DFT results

| Formula | System | Method | Remark | Result |
|---|---|---|---|---|
| dissociation of Al(N(CH3)2)(CH3)* into Al(CH3)* and N(CH3)2* on Al-terminated Al3Ta(110) | - | r2SCAN+rVV10//rev-vdW-DF2 | the same calculation in rev-vdW-DF2 missed its lab check | activation barrier from the adsorbed reactant 1.04 eV |
| CH3N(CH3)CHO(ads) → CH3N(CH)CH3(ads) + O(ads) on the Cu(111) surface | - | harmonic transition-state theory on optB88-vdW//rev-vdW-DF2 | the same calculation in rev-vdW-DF2 missed its lab check on barriers | log10 of the forward rate constant in s⁻¹ (200 °C) -6.0; log10 of the forward rate constant in s⁻¹ (300 °C) -2.8; log10 of the forward rate constant in s⁻¹ (400 °C) -0.6; log10 of the backward rate constant in s⁻¹ (300 °C, per site at unit coverages) 9.3; log10 of the reaction probability per collision from the gas (300 °C) -13.4 |
| gas-phase reaction Pt(CO)3(py) → Pt(CO)3 + pyridine | py: pyridine | PBE0-D3(BJ) | - | Pt-N distance to the leaving ligand in the reactant 2.458 Å; total Wiberg-Mayer bond order to the leaving ligand 0.11; relaxed force constant of the bond that breaks 22 N/m; Bader charge on the leaving ligand in the reactant 0.11 e; electronic dissociation energy to unrelaxed fragments 54 kJ/mol |
| 1T-Ta2CS2 | r2SCAN-relaxed structure | HSE06 hybrid DFT | without dispersion, so weakly bound layers or chains may lie too far apart | ballistic conductance per area (across the (0001) plane) 0.0601 ×10¹⁵ S/m²; ballistic conductance per area (across the (10-10) plane) 0.470 ×10¹⁵ S/m²; ballistic conductance per area (across the (11-20) plane) 0.475 ×10¹⁵ S/m²; ballistic conductance per area (across the (10-11) plane) 0.449 ×10¹⁵ S/m² |
| dissociation of adsorbed CH2OH into CHOH* and H* on Al-terminated Al3Ti(110) | - | r2SCAN+rVV10//rev-vdW-DF2 | not checked against measurements | reaction energy (each species adsorbed separately) 0.75 eV |
| CHOH* → CH* + OH* on Si/Ti-terminated Ti5Si3(0001) | - | optB88-vdW//rev-vdW-DF2 | the same calculation in rev-vdW-DF2 missed its lab check; the program warned about an electronic state | activation barrier from the adsorbed reactant 0.09 eV |
| an isolated pair of neutral F and Bi atoms | lowest electronic state found, positive if the Bi end is positive | scalar-relativistic r2SCAN | - | dipole moment (0.25 Å apart) -4.52 D; dipole moment (0.3 Å apart) -5.09 D; dipole moment (0.35 Å apart) -0.91 D; dipole moment (0.4 Å apart) -0.98 D; dipole moment (0.45 Å apart) 0.03 D; dipole moment (0.5 Å apart) 1.29 D |
| gas-phase reaction MoOF4 + N2H4 → MoO(NH2NH)F3 + HF | - | transition-state theory with Eckart tunneling on r2SCAN-D4//ωB97X-D3(BJ) | the same calculation in ωB97M-V missed its lab check on rates | log10 of the rate constant in cm³ molecule⁻¹ s⁻¹ (100 °C, high-pressure limit) -13.0; log10 of the rate constant in cm³ molecule⁻¹ s⁻¹ (200 °C, high-pressure limit) -13.4; log10 of the rate constant in cm³ molecule⁻¹ s⁻¹ (300 °C, high-pressure limit) -13.5; log10 of the rate constant in cm³ molecule⁻¹ s⁻¹ (400 °C, high-pressure limit) -13.6 |
| interstitial Ru in amorphous TiO2 | averaged over cells with only the lowest-energy site of each counted | HSE06 on r2SCAN geometries | not checked against measurements; a learned potential made the glass | transition level above valence band (+4/+3) 2.09 eV; transition level above valence band (+3/+2) 2.72 eV |
| amorphous In-Ga-Zn oxide (In:Ga:Zn = 2:3:1) | O atom (bonded to 1 In, 2 Ga and 1 Zn; to 1 In and 3 Ga without the defect; 2.59 Å from the defect) at an O vacancy holding one H (charge -1; as H on metal; the missing O was bonded to 1 In, 2 Ga and 1 Zn; nearest metals Zn at 1.5 Å, Ga at 1.8 Å, Ga at 2.1 Å, Zn at 2.6 Å and In at 3.6 Å) | r2SCAN meta-GGA | not checked against measurements; a learned potential made the glass; metals trap two of the electrons, and in HSE06 such forms are almost never as stable as charge +1; without the cell's charged background, about 0.2 eV higher per unit of positive charge; with the core hole its sign may differ | initial-state O 1s binding-energy shift (relative to its element's mean in the defect-free film) -0.32 eV; initial-state O 1s binding-energy shift (relative to the same atom without the defect) -0.06 eV |
| one Rh atom on free-standing monolayer InSe with one Se vacancy in the upper face | - | RPBE on r2SCAN+rVV10 geometries | not checked against measurements | barrier to pass through the sheet from its deepest site 2.75 eV |
| dissociation of HN(CH3)2* into N(CH3)2* and H* on the Si-terminated TiSi(210) surface (lattice parameters b < c < a) | - | r2SCAN+rVV10//rev-vdW-DF2 | not checked against measurements | reaction energy (each species adsorbed separately) 0.38 eV |